1. CdHgZnS3 in P3m1, -1.2% biaxial strain in the (0001) plane: DFT-PBEsol (remark: without LO-TO splitting) top zone-centre optical mode 328 cm⁻¹